Calculated properties

Compound & Symmetry & Case & Theory & Remark & Result \\
\hline
initially clean GaAs(110) after adsorption of 3.0 Cl atoms per nm² & - & removal of one surface atom as GaCl3(g), 1.35 nm² supercell & r2SCAN+rVV10 & not checked against measurements; a rebuilt layer, which a real surface needn't reach; an upper bound & energy cost of removal at the easiest site found, with any ligands abstracted from the surface 4.24 eV \\
molybdenite (MoS$_2$) & P6$_3$/mmc & beryllium replacing molybdenum (Be$_{\mathrm{Mo}}$) & hybrid DFT (HSE06) & a further charge may be stable & most positive stable charge state 0.00 e \\
the reaction SiH2N(CH3)2* → SiHN(CH3)2* + H* on Si-terminated NiSi2(111) & - & - & harmonic transition-state theory on RPBE//rev-vdW-DF2 & - & base-10 logarithm of the forward reaction rate constant in s⁻¹ at 200 °C 7.1; base-10 logarithm of the forward reaction rate constant in s⁻¹ at 300 °C 8.1; base-10 logarithm of the forward reaction rate constant in s⁻¹ at 400 °C 8.9; log₁₀(k_−1/s⁻¹), reverse step, per site with θ = 1 for each reacting adsorbate, T = 300 °C 6.6 \\
the reaction CH2CH2I* → CH2ICH* + H* on Ru(0001) & - & - & harmonic transition-state theory on RPBE//rev-vdW-DF2 & only an estimate, as no saddle converged; a reactant or product has no intact minimum & log₁₀(k_−1/s⁻¹), reverse step, per site with θ = 1 for each reacting adsorbate, T = 300 °C 10.1 \\